## tetragonal indium aluminum phosphide InAlP2 (space group P-4m2, no. 115), Cl(i)
DD-RSH-CAM results
remark: a lower state may be missing; this method missed its lab check
maximum stable charge state: 1 e
q_min (lowest stable charge state): -1 e

## hafnium zirconium oxide HfZrO4 (space group P-1, no. 2), Sc(Zr), ordered alloy
r2SCAN with HSE06 band edges results
remark: this method missed its lab check
maximum stable charge state: 1 e
q_min (lowest stable charge state): -1 e

## cubic indium aluminum arsenide InAl3As4 (space group P-43m, no. 215), Re(Al), ordered alloy
DFT-HSE06 results
remark: a charge may not be stable
maximum stable charge state: 2 e